Simulation summary

## Ta₃As [No. 15]
r2SCAN results
mean Bader charge (Ta): 0.53 e
mean Bader charge (As): -1.58 e

## CaLa₂As₂ [No. 127]
r²SCAN+rVV10 results
mean Bader charge (La): 1.36 e
mean Bader charge (As): -1.78 e

## Zr5Al11 [P4mm]
r2SCAN results
mean Bader charge (Zr): 0.79 e
mean Bader charge (Al): -0.36 e

## Mg2HfZn9 [R-3m]
r2SCAN results
mean Bader charge (Mg): 1.58 e
mean Bader charge (Hf): 1.36 e
mean Bader charge (Zn): -0.50 e

## La4IrPd2 [C2/m]
r2SCAN results
mean Bader charge (La): 1.19 e
mean Bader charge (Ir): -1.98 e
mean Bader charge (Pd): -1.38 e

## LaPt₂In [No. 166]
r2SCAN results
mean Bader charge (La): 1.66 e
mean Bader charge (Pt): -1.15 e
mean Bader charge (In): 0.64 e

## SrSnS₃ [No. 148]
r²SCAN+rVV10 results
mean Bader charge (Sr): 1.55 e
mean Bader charge (Sn): 1.74 e
mean Bader charge (S): -1.10 e

## K₂Sc₂ZrTe₆ [No. 12]
r²SCAN+rVV10 results
mean Bader charge (K): 0.80 e
mean Bader charge (Sc): 1.70 e
mean Bader charge (Zr): 1.86 e
mean Bader charge (Te): -1.14 e

## Ba2SrZn9 [R-3m]
r2SCAN results
mean Bader charge (Ba): 1.05 e
mean Bader charge (Sr): 1.36 e
mean Bader charge (Zn): -0.38 e

## Cs₆Bi₄O₉ [No. 2]
r2SCAN results
mean Bader charge (Cs): 0.83 e
mean Bader charge (Bi): 1.61 e
mean Bader charge (O): -1.27 e

## HfPdCu2 [Pmmn]
r2SCAN results
mean Bader charge (Hf): 1.72 e
mean Bader charge (Pd): -0.99 e
mean Bader charge (Cu): -0.36 e

## Rb₂SeF₆ [No. 164]
r2SCAN results
mean Bader charge (Rb): 0.92 e
mean Bader charge (Se): 2.31 e
mean Bader charge (F): -0.69 e

## AgGaMo2O8 [P-3m1]
r2SCAN results
mean Bader charge (Ag): 0.76 e
mean Bader charge (Ga): 2.13 e
mean Bader charge (Mo): 2.76 e
mean Bader charge (O): -1.05 e

## Ti₂MoCo₆Ni₃ [No. 160]
r2SCAN results
mean Bader charge (Ti): 1.43 e
mean Bader charge (Mo): 0.69 e
mean Bader charge (Co): -0.37 e
mean Bader charge (Ni): -0.44 e

## LaPd₂Au [No. 123]
r2SCAN results
mean Bader charge (La): 1.55 e
mean Bader charge (Pd): -0.43 e
mean Bader charge (Au): -0.70 e

## Rb6AgF12 [R-3]
r2SCAN results
mean Bader charge (Rb): 0.92 e
mean Bader charge (Ag): 1.57 e
mean Bader charge (F): -0.59 e